## Cd2ZnTe2Se in Cmc21
HSE06 with spin-orbit coupling results
CBM spin splitting (HSE06): 0.000 meV
linear-in-k spin-splitting parameter of the conduction band edge from HSE06: 0.04 eV Å
Rashba-like share of the spin pattern at the bottom of the conduction band (HSE06 hybrid functional): 0.00 %
ΔE_valley (VBM, HSE06): 0.000 meV
direct–fundamental bandgap difference ΔE_g in HSE06 with SOC: 0.00 eV

## Bi15SbO24 in P1
HSE06 with spin-orbit coupling results
CBM spin splitting (HSE06): 5 meV
linear-in-k spin-splitting parameter of the conduction band edge from HSE06: 0.16 eV Å
Rashba-like share of the spin pattern at the bottom of the conduction band (HSE06 hybrid functional): 10 %
proportion of conduction band edge spin polarization along one axis, HSE06 hybrid functional: 62 %
HSE06 overall share of conduction-band-edge spins along a single axis: 62 %
ΔE_valley (VBM, HSE06): 0.000 meV

## Ag2HgSnSe2S2 in C2, #5
HSE06 with spin-orbit coupling results
CBM spin splitting (HSE06): 1 meV
linear-in-k spin-splitting parameter of the conduction band edge from HSE06: 0.18 eV Å
Rashba-like share of the spin pattern at the bottom of the conduction band (HSE06 hybrid functional): 96 %
proportion of conduction band edge spin polarization along one axis, HSE06 hybrid functional: 68 %
HSE06 overall share of conduction-band-edge spins along a single axis: 68 %
ΔE_valley (VBM, HSE06): 0.000 meV